Calculated properties

* HfC on top of InGaAs₂(001): r2SCAN with HSE06 band edges (remark: this method failed a lab check: a barrier's change between two contacts on one III–V crystal; this method failed a lab check: a barrier's change between two nitrides or other such compounds on Si or Ge) electron Schottky barrier -0.461 eV, hole Schottky barrier 0.980 eV
* 4H SiC(112̄0)/hexagonal AlN(112̄0) interface: r2SCAN+rVV10 with HSE06 band edges hole barrier from SiC into AlN 2.00 eV, electron barrier from AlN into SiC -0.502 eV
* cubic Ar(111)/trigonal GaPO₄(0001) junction: r2SCAN+rVV10 work of separation 0.160 J/m^2, shortest film–substrate distance 2.82 Å, interface dipole potential step ΔV -0.360 eV
* P6322 BaAl2O4(0001) on P63/mmc MgMoN2(0001): r2SCAN+rVV10 work of separation 3.82 J/m^2, shortest film–substrate distance 2.02 Å, interface dipole potential step ΔV -1.05 eV
* tetragonal InGaP₂(100) [zincblende (110)]/tetragonal Bi₂O₂Se(103) junction: r2SCAN+rVV10 work of separation 0.685 J/m^2, shortest film–substrate distance 1.65 Å, interface dipole potential step ΔV 0.819 eV
* orthorhombic YCuS₂(101)/spinel MgSc₂S₄(100) interface: r2SCAN+rVV10 with HSE06 band edges hole barrier from YCuS₂ into MgSc₂S₄ 0.897 eV, electron barrier from MgSc₂S₄ into YCuS₂ 0.940 eV
* antifluorite Mg₂Si(111)/rhombohedral SnSb₂Te₄(0001) interface: r2SCAN+rVV10 with HSE06 band edges hole barrier from Mg₂Si into SnSb₂Te₄ 0.477 eV, electron barrier from SnSb₂Te₄ into Mg₂Si 0.796 eV
* hcp Os(0001)/half-Heusler VFeSb(110) junction: r2SCAN+rVV10 shortest film–substrate distance 2.49 Å, interface dipole potential step ΔV 1.44 eV